Calculated properties

At the HSE06 ΔSCF on r2SCAN+rVV10 geometries level, a C atom (in a molecule with no bond to the surface; bonded to 3 C) of intact adsorbed benzaldehyde on amorphous SiO2 with 4.1 OH groups/nm² (coverage 0.69 per nm²) (remark: its lab check passed, but had no case like this; one small patch, and a learned potential made the glass; the surface is metastable, as it has a lower form; at best metastable, as a reacted form is lower) shows a C 1s binding energy (referenced to the vacuum level of the adsorbate-free surface, calibrated to one measured line) of 290.75 eV.